Simulation summary

Within r2SCAN+U, Ac$_2$MnFeO$_6$ in C2/m is found to have a formation energy per atom of -2.91 eV/atom.
Within DFT (PBE), Ni$_6$AlSe$_2$ in I$\bar{4}$m2 (treated as non-magnetic) is found to have a computed E$_g$ of 0.00 eV.
UMgCoIr$_5$ in P4/mmm was studied in DFT (PBE), where its formation energy per atom equals -0.37 eV/atom.
Within r2SCAN+rVV10, Sr$_2$RhSbO$_6$ in P2$_1$/c is found to have a V/N of 12.5 Å^3/atom.
Within r2SCAN meta-GGA, NaCu$_4$S$_4$ in C2/m is found to have a mass density of 4.03 g/cm³, an E$_{coh}$ per atom of 3.60 eV/atom and a Fermi-level density of states of 0.876 per eV per atom.
Within HSEsol, Li2ZnGeSe4 in I-4 is found to have a magnetic moment of 0.00 μB per atom.
Y$_2$Co$_{11}$Ni$_6$ in R$\bar{3}$m was studied in r2SCAN meta-GGA, where its mass density equals 8.26 g/cm³, its energy relative to competing phases equals 9 meV per atom, its E$_{coh}$ per atom equals 4.78 eV/atom and its Fermi-level density of states equals 0.68 per eV per atom.
Within r2SCAN+rVV10, TlBiO$_2$ in I$\bar{4}$ is found to have a V/N of 19.2 Å^3/atom.
CrB$_2$O$_3$F$_2$ in C2/m was studied in r2SCAN+rVV10, where its magnetic moment equals 0.00 μB per atom.
Y$_4$CdSi$_3$O$_{13}$ in P6$_3$ was studied in r2SCAN meta-GGA, where its magnetic moment equals 0.00 μB per atom.
CsNa2Pb2Cl7 in P4/mmm was studied in HSE06 hybrid DFT, where its computed E$_g$ equals 2.74 eV.
Within r2SCAN+rVV10, BaBi$_2$S$_4$ in R$\bar{3}$m is found to have a V/N of 27.8 Å^3/atom.
SrZnF$_4$ in I4$_1$/a (compare: mixture) was studied in BEEF-vdW against the same mixture, where its formation energy from competing phases (BEEF-vdW) equals -16 meV per atom.
Lu2ZnHfO6 in Cmc21 was studied in r2SCANh, where its magnetic moment equals 0.00 μB per atom.
Within r2SCAN meta-GGA, LaPdSb in P6$_3$/mmc is found to have a formation energy per atom of -1.27 eV/atom.
Within r2SCAN+rVV10, Sr2Pb in Pnma is found to have a modulus of rigidity of 16 GPa and a Young's modulus of 39 GPa.
LaSeI in P6$_3$/mmc was studied in HSEsol, where its computed E$_g$ equals 0.99 eV.
Within r2SCAN meta-GGA, Cd$_2$(CN$_2$)Br$_2$ in C2/m is found to have a formation energy per atom of -0.42 eV/atom.
Y6Fe16Co7 in Fm-3m was studied in r2SCAN meta-GGA, where its V/N equals 14.9 Å^3/atom.
Within AFQMC on cohesion (with the RPA's size correction), BeCN$_2$ in Pbcm is found to have an atomisation energy per atom calculated with AFQMC of 5.74 eV/atom and a fraction of the cohesive energy due to electron correlation of 35 %.
Within r2SCAN meta-GGA, ordered As$_2$Te$_{0.5}$Se$_{2.5}$ in P1 is found to have a mass density of 4.28 g/cm³, an energy relative to competing phases of 34 meV per atom and an E$_{coh}$ per atom of 2.72 eV/atom.
Within r2SCAN meta-GGA, Na$_3$Li$_4$Cu$_2$Br$_{11}$ in P$\bar{1}$ is found to have a formation energy per atom of -1.32 eV/atom.
AgZnAsS$_4$ in I$\bar{4}$ was studied in HSE06 hybrid DFT, where its computed minimum direct band gap equals 2.78 eV.
Within r2SCAN meta-GGA, YFeCo$_3$B in P6/mmm is found to have a formation energy per atom of -0.25 eV/atom.